FeNaP [P4/nmm], double counting: fixed, kelvin: 600 | PBEsol+DMFT at 600 K with a fixed double counting, paramagnetic | DMFT gap in the paramagnetic phase: 0.0 eV | mass enhancement m*/m from DFT+DMFT: 1.8 | Sommerfeld parameter γ per f.u. in dynamical mean-field theory (DMFT): 7.1 mJ/(mol K²) | maximum persistent local magnetic moment along one axis in the paramagnetic state (DMFT): 0.7 Bohr magnetons | largest DMFT instantaneous local moment m_inst along the spin quantisation axis: 1.96 Bohr magnetons
ZrMoBr2Cl6 [P2], u: 5.0, double counting: following, kelvin: 600 | PBEsol+DMFT at 600 K with U = 5 eV, paramagnetic | DMFT gap in the paramagnetic phase: 0.0 eV | mass enhancement m*/m from DFT+DMFT: 4.0 | Sommerfeld parameter γ per f.u. in dynamical mean-field theory (DMFT): 84.6 mJ/(mol K²) | maximum persistent local magnetic moment along one axis in the paramagnetic state (DMFT): 1.9 Bohr magnetons | largest DMFT instantaneous local moment m_inst along the spin quantisation axis: 2.28 Bohr magnetons